- ordered In0.75Ga0.25Te0.25S0.75 (Pm, no. 6): DFT-HSE06 calculated band-gap energy 1.8 eV
- molybdenum trisulphide (Imma, no. 74), +2% biaxial strain in the (001) plane: r2SCAN+SOC electronic density of states near the Fermi level (within about 0.2 eV) 0.631 states/eV per atom, strain-induced change in total energy 8.798 meV/atom, avg. in-plane stress (+ = tension) 3.727 GPa